Computed values

* monofluorosilane (SiH<sub>3</sub>F) in P2<sub>1</sub>/c: r2SCAN + SOC energy separation of the spin-split valence bands 0.00 meV, linear-in-k valence-band spin-splitting parameter 0.00 eV Å, conduction-band spin splitting 0.00 meV, k-linear conduction-band spin-splitting coefficient 0.00 eV Å
* ZnAl2GeN4 in I-42m: r2SCAN shifted to the HSE06 gap n(E ⊥ c) at 589 nm 2.17, refractive index along the c axis at 589 nm 2.18
* Mn<sub>3</sub>Pa<sub>2</sub>O<sub>8</sub> in C2/m: r2SCAN+U shifted to the HSE06 gap n(0) 2.18, clamped-ion dielectric permittivity ε(∞) 4.74, optical constant n at 589 nm 2.30, Δn (long-wavelength limit) 0.068, refractive-index anisotropy at 589 nm 0.091, photon energy at which the direct absorption coefficient reaches 1 μm⁻¹ 2.71 eV
* Pd<sub>3</sub>Sn<sub>2</sub> in Ibam: r2SCAN computed energy gap 0.00 eV [observed: Pd3Sn2 (phase not stated): band gap 0 eV (a metal, no gap)]
* Ta<sub>4</sub>Nb<sub>5</sub>Rh<sub>2</sub> in C2/m: r2SCAN 5d-projected local density of states at the Fermi level per eV per tantalum atom 0.52, 4d-projected local density of states at the Fermi level per eV per niobium atom 0.55, 4d-projected local density of states at the Fermi level per eV per rhodium atom 0.35
* KGdTe2O8 in Cmcm: r2SCAN principal component of the electric field gradient at the potassium site -2.86 ×10²¹ V/m², η of the EFG at K 0.48, size of the K NMR quadrupolar coupling C<sub>Q</sub> 4.16 MHz, position of the highest-frequency peak in the potassium NQR spectrum 2.16 MHz, principal component of the electric field gradient at the gadolinium site -5.29 ×10²¹ V/m², η of the EFG at Gd 0.50
* TlBeCl<sub>3</sub> in C2/m: r2SCAN+rVV10 per-atom electron population of the occupied Tl(6s) states 1.9, occupied Tl 6s band center relative to the valence band maximum -2.58 eV, per-atom electron population of the occupied Tl(6p) states 0.7, per-atom electron population of the occupied Cl(3p) states 5.4, occupied Cl 3p band center relative to the valence band maximum -1.89 eV
* NiPt<sub>2</sub>Ag in R-3m: r2SCAN DOS at E<sub>F</sub> with SOC 0.70 per eV per atom
* La<sub>3</sub>Mg<sub>4</sub>Ge<sub>4</sub> in Immm: r2SCAN 5d-projected local density of states at the Fermi level per eV per lanthanum atom 0.57, 4f-projected local density of states at the Fermi level per eV per lanthanum atom 0.053, 4s-projected local density of states at the Fermi level per eV per germanium atom 0.022, 4p-projected local density of states at the Fermi level per eV per germanium atom 0.095
* Sr<sub>2</sub>AgAu<sub>3</sub>Zn<sub>4</sub> in P-4m2: r2SCAN average volume of strontium atoms by Bader partitioning 19.3 Å³, average volume of silver atoms by Bader partitioning 22.8 Å³, average volume of gold atoms by Bader partitioning 28.6 Å³, average volume of zinc atoms by Bader partitioning 16.4 Å³
* Cs2LaTbS4 in P2/m: r2SCAN+rVV10 Tb–S nearest-neighbor distance 2.78 Å, La–S nearest-neighbor distance 2.89 Å, Cs–S nearest-neighbor distance 3.45 Å
* RbHgTlTe in F-43m: r2SCAN+rVV10 energy above the convex hull 51 meV/atom, cohesive energy 2.15 eV/atom, mass density 7.42 g/cm^3, DFT+SOC formation energy -0.506 eV/atom